First-principles data

[r2SCAN+rVV10] Tl6At5Br (space group C2/m): Tl–Br nearest-neighbor distance = 3.31 Å, Tl–At nearest-neighbor distance = 3.50 Å
[r2SCAN+rVV10] Rb2TaTe3 (space group P-1): Ta–Te nearest-neighbor distance = 2.61 Å, Rb–Te nearest-neighbor distance = 3.58 Å
[r2SCAN+rVV10] Sn3TeSeS (space group P2_1/m): Sn–S nearest-neighbor distance = 2.62 Å, Sn–Se nearest-neighbor distance = 2.74 Å, Sn–Te nearest-neighbor distance = 2.96 Å
[r2SCAN+rVV10] CsAgPuSeS2 (space group P2_1/m): Ag–S nearest-neighbor distance = 2.53 Å, Ag–Se nearest-neighbor distance = 2.70 Å, Pu–S nearest-neighbor distance = 2.71 Å, Cs–S nearest-neighbor distance = 3.51 Å
[r2SCAN+rVV10] Tl2NpI4Br2 (space group C2/m): Np–Br nearest-neighbor distance = 2.73 Å, Np–I nearest-neighbor distance = 2.99 Å, Tl–Br nearest-neighbor distance = 3.38 Å
[r2SCAN] Rh3PdGa4 (space group Pmmm): Rh–Ga nearest-neighbor distance = 2.58 Å, Pd–Ga nearest-neighbor distance = 2.62 Å
[r2SCAN] thulium osmium boride Tm2OsB6 (space group Pbam): dNN(B–B) = 1.72 Å, Os–B nearest-neighbor distance = 2.32 Å, Tm–B nearest-neighbor distance = 2.56 Å
[r2SCAN] CsLaW2O8 (space group C2/c): W–O nearest-neighbor distance = 1.77 Å, La–O nearest-neighbor distance = 2.45 Å, Cs–O nearest-neighbor distance = 3.02 Å
[r2SCAN+rVV10] C12H18IN (space group P2_1): C–H nearest-neighbor distance = 1.08 Å, dNN(C–C) = 1.38 Å, C–N nearest-neighbor distance = 1.49 Å, H–I nearest-neighbor distance = 2.84 Å
[r2SCAN+rVV10] C11H11N3O2 (space group P-1): C–H nearest-neighbor distance = 1.07 Å, C–N nearest-neighbor distance = 1.16 Å, O–N nearest-neighbor distance = 1.23 Å, dNN(C–C) = 1.36 Å
[r2SCAN+rVV10] Ba4Sb4Se11 (space group Pnnm): dNN(Se–Se) = 2.39 Å, Sb–Se nearest-neighbor distance = 2.55 Å, Ba–Se nearest-neighbor distance = 3.29 Å
[r2SCAN] intermetallic Rh4Zn2GaSn (space group P4/mmm): Rh–Ga nearest-neighbor distance = 2.61 Å, Rh–Zn nearest-neighbor distance = 2.61 Å, Rh–Sn nearest-neighbor distance = 2.67 Å
[r2SCAN] intermetallic Hf4Ru5Ga (space group P4/mmm): Ru–Ga nearest-neighbor distance = 2.68 Å, Hf–Ru nearest-neighbor distance = 2.74 Å
[r2SCAN+rVV10] potassium rhodium neptunium selenide K2Rh2NpSe6 (space group C2/m): Rh–Se nearest-neighbor distance = 2.51 Å, Np–Se nearest-neighbor distance = 2.80 Å, K–Se nearest-neighbor distance = 3.22 Å
[r2SCAN+rVV10] thallium lead tantalum sulfide Tl3Pb2TaS6 (space group C2/m): Ta–S nearest-neighbor distance = 2.47 Å, Pb–S nearest-neighbor distance = 2.89 Å, Tl–S nearest-neighbor distance = 3.05 Å
[r2SCAN] Y2IrGa8 (space group P4/mmm): Ir–Ga nearest-neighbor distance = 2.53 Å, dNN(Ga–Ga) = 2.70 Å, Y–Ga nearest-neighbor distance = 2.97 Å